First-principles data

ScZrRuGa (space group P4mm), neutral Ru vacancy, 32-atom cell, from the pure elements by SevenNet-0 (machine-learned potential) -> defect formation energy 1.8 eV
SnHfNb<sub>2</sub>S<sub>8</sub> (space group P2/m, No. 10), neutral niobium monovacancy (site 1 of 2), 24-atom cell, from the pure elements by rVV10 (remark: doubtful: the cell, or its vacuum, may be too small for this result) -> defect formation energy 4.4 eV
Mg<sub>3</sub>Sc<sub>3</sub>Rh<sub>2</sub> (space group P-62m, No. 189), neutral scandium-on-magnesium antisite, 24-atom cell, from the pure elements by PET-OMat-S (machine-learned potential) -> defect formation energy 0.2 eV
Ca<sub>5</sub>P<sub>3</sub>H (space group P6<sub>3</sub>/mcm, No. 193), neutral hydrogen monovacancy, 36-atom cell, from the pure elements by PET-OMat-S (machine-learned potential) -> defect formation energy 1.1 eV
Mg4SnSiO8 (space group C2/m), neutral O interstitial, 28-atom cell, from the pure elements by PBEsol -> defect formation energy 1.3 eV
Hf<sub>2</sub>ZrTi<sub>2</sub>S<sub>10</sub> (space group P-3m1, No. 164), neutral titanium monovacancy, 45-atom cell, from the pure elements by rVV10 -> defect formation energy 5.3 eV
Ba<sub>4</sub>AgZn<sub>3</sub> (space group Pmm2, No. 25), neutral barium monovacancy (next to 7 Zn), 32-atom cell, from the pure elements by PBEsol (remark: doubtful: it relaxed to a cell whose proportions differ from the given one's by over 8%) -> defect formation energy 1.6 eV
YGaAl6N8 (space group P-42m), neutral Al vacancy (site 2 of 3), 32-atom cell, from the pure elements by MACE-MPA-0 (machine-learned potential) -> defect formation energy 7.2 eV
La<sub>3</sub>CrAl<sub>3</sub>Ge<sub>2</sub> (space group P31m, No. 157), neutral germanium monovacancy, 27-atom cell, from the pure elements by PBEsol -> defect formation energy 2.4 eV
Sc<sub>3</sub>C<sub>2</sub>Sb (space group P6<sub>3</sub>/mmc, No. 194), neutral scandium monovacancy (6-fold site), 36-atom cell, from the pure elements by HSE06 (remark: doubtful: it includes the strain energy of another functional's geometry) -> defect formation energy 9.5 eV
La<sub>2</sub>Cd<sub>2</sub>PSbO<sub>2</sub> (space group P4mm, No. 99), neutral cadmium-on-antimony antisite, 32-atom cell, from the pure elements by HSE06 (remark: doubtful: it includes the strain energy of another functional's geometry) -> defect formation energy 1.7 eV
YScIn<sub>2</sub>N<sub>4</sub> (space group C2/m, No. 12), neutral copper interstitial, 32-atom cell, from the pure elements by PET-OMAD-S (machine-learned potential) -> defect formation energy 3.9 eV
TaWMo<sub>5</sub> (space group I4mm, No. 107), neutral molybdenum-on-tantalum antisite, 35-atom cell, from the pure elements by r²SCAN -> defect formation energy 0.6 eV
Si<sub>7</sub>C (space group I-42m, No. 121), neutral carbon self-interstitial, 32-atom cell, Si-rich by SCAN (remark: doubtful: it includes the strain energy of another functional's geometry) -> defect formation energy 2.3 eV
KTiF<sub>2</sub>Cl<sub>2</sub> (space group P4/mmm, No. 123), neutral potassium monovacancy, 24-atom cell, from the pure elements by PBEsol -> defect formation energy 2.3 eV
Mg6Pt5Au (space group P2/m), neutral N interstitial, 24-atom cell, from the pure elements by r²SCAN -> defect formation energy 1.5 eV
Y2Sc4O9 (space group Cm), neutral O interstitial, 30-atom cell, from the pure elements by LDA (remark: doubtful: it includes the strain energy of another functional's geometry) -> defect formation energy 0.3 eV
Ag3SbF12 (space group P-1), neutral F interstitial, 32-atom cell, from the pure elements by r²SCAN (remark: doubtful) -> defect formation energy -0.1 eV
CdZn<sub>5</sub>S<sub>3</sub>Se<sub>3</sub> (space group Cm, No. 8), neutral selenium monovacancy (site 2 of 3), 36-atom cell, from the pure elements by vdW-DF-cx (remark: doubtful: it includes the strain energy of another functional's geometry) -> defect formation energy 3.6 eV
Bi<sub>3</sub>TeS<sub>2</sub> (space group P-3m1, No. 164), neutral sulfur monovacancy (6-fold site), 48-atom cell, from the pure elements by MS-B86bl (remark: doubtful: it includes the strain energy of another functional's geometry) -> defect formation energy 1.7 eV
WMo7 (space group R-3m), neutral Mo vacancy (site 1 of 3), 32-atom cell, Mo-rich by PBEsol -> defect formation energy 3.0 eV
Nb<sub>2</sub>MoAl<sub>3</sub>N<sub>6</sub> (space group P3m1, No. 156), neutral niobium-on-aluminum antisite (site 1 of 3), 48-atom cell, from the pure elements by PBEsol -> defect formation energy 0.6 eV
Zr<sub>2</sub>Ir<sub>3</sub>In<sub>2</sub> (space group R-3m, No. 166), neutral iridium monovacancy (11-fold site), 28-atom cell, from the pure elements by LDA (remark: doubtful: it includes the strain energy of another functional's geometry) -> defect formation energy 2.2 eV
Hf2ZrPd9 (space group P4/mmm), neutral H interstitial, 24-atom cell, from the pure elements by PBEsol -> defect formation energy 0.6 eV
ScPbIO6 (space group P312), neutral Sc interstitial, 27-atom cell, from the pure elements by HSE06 (remark: doubtful: it includes the strain energy of another functional's geometry) -> defect formation energy -4.8 eV
TaNbAsP (space group P1, No. 1), neutral phosphorus monovacancy (site 1 of 2), 24-atom cell, from the pure elements by PET-OMat-S (machine-learned potential) -> defect formation energy 4.2 eV
Ca<sub>8</sub>BiSb<sub>5</sub> (space group I-4, No. 82), neutral calcium self-interstitial, 28-atom cell, from the pure elements by PET-MAD-S 1.6 (machine-learned potential) -> defect formation energy 0.1 eV
GaAlAs<sub>2</sub> (space group P3m1, No. 156), neutral aluminum monovacancy (site 3 of 3), 36-atom cell, from the pure elements by r²SCAN (remark: doubtful) -> defect formation energy 4.4 eV
YZnPS, neutral zinc monovacancy in a sheet, 32-atom cell, from the pure elements by r²SCAN -> defect formation energy 2.3 eV
Pt5GaP (space group P4/mmm), neutral Pt interstitial, 28-atom cell, from the pure elements by r²SCAN+SOC (remark: doubtful: it includes the strain energy of another functional's geometry) -> defect formation energy 3.0 eV
Zr2Se3Te (space group C2/m), neutral Te vacancy, 36-atom cell, from the pure elements by LDA (remark: doubtful: it includes the strain energy of another functional's geometry) -> defect formation energy 2.1 eV
SrCuO<sub>6</sub>I (space group P312, No. 149), neutral hydrogen interstitial, 27-atom cell, from the pure elements by r²SCAN (remark: doubtful: two programs disagree under PBEsol) -> defect formation energy -0.8 eV